Simulation summary

Zr₄IrCu in Cmmm was studied in DFT (r2SCAN), where its unscreened plasma energy of free electrons equals 3.46 eV, its least unscreened plasma energy over polarisations equals 3.20 eV, its lowest plasmon equals 15.07 eV, its plasmonic quality −ε1/ε2 at 633 nm equals 0.10, its sunlight absorbed by an opaque piece equals 37 % and its daylight through a 10 nm film equals 18 %.